First-principles data

Calculations on the reaction MoO2Cl2 → MoO2Cl* + Cl* at a full inhibitor layer of 3-hexyne (bound by hexyne + H* → C6H11*; 2.8 per nm²), less one molecule per cell, on wz-CoO(0001) with 5.7 bridging OH nm⁻², as a model of the native oxide on cobalt (in-plane cell area 1.40 nm²) with r²SCAN+rVV10 (remark: a surface atom is drawn up, over an unknown barrier; the reference layer relaxed to a lower form) yield a reacting Mo-O distance at the transition state of 2.10 Å, a reacting Cl-Co distance at the transition state of 3.03 Å, a reacting Mo-Cl distance at the transition state of 2.57 Å and a reacting O-Co distance at the transition state of 2.26 Å.

Calculations on the reaction [CH3O3S]* + Mo(CO)6 → [CH3O3S]Mo(CO)5* + CO at a full inhibitor layer of methanesulfonic acid (bound by MeSO3H → CH3SO3* + ½ H2; 5.6 per nm²), less one molecule per cell, on clean (100)-oriented TiN surface (in-plane cell area 1.78 nm²) with r²SCAN+rVV10 yield a reacting Mo-O distance at the transition state of 2.89 Å and a reacting Mo-C distance at the transition state of 2.99 Å.

With r²SCAN+rVV10, we obtain for the reaction [C7H5O2]* + MoCl5 → Cl* + [C7H5O2]MoCl4 at a full inhibitor layer of benzoic acid (bound by PhCOOH + OH* → C7H5O2* + H2O; 3.4 per nm²), less one molecule per cell, on non-crystalline SiO2 with 4.1 surface OH groups per square nanometer (in-plane cell area 1.45 nm²) (remark: one patch of a glass that a learned potential made; the slab has a lower form) a reacting Mo-O distance at the transition state of 2.12 Å, a reacting Cl-Si distance at the transition state of 2.38 Å, a reacting Mo-Cl distance at the transition state of 2.44 Å and a reacting O-Si distance at the transition state of 1.85 Å.

Calculations on the reaction MoO2(acac)2 → MoO(acac)2* + O* (MoO2(acac)2 = bis(acetylacetonato)dioxomolybdenum) at a full inhibitor layer of (dimethylamino)trimethylsilane (bound by SiMe3(NMe2) → SiC5H14N* + ½ H2; 2.0 per nm²) on W (110), bare (in-plane cell area 1.48 nm²) with r²SCAN+rVV10 (remark: the inhibitors move aside, over an unknown barrier) yield a reacting Mo-O distance at the transition state of 2.74 Å and a reacting O-W distance at the transition state of 2.13 Å.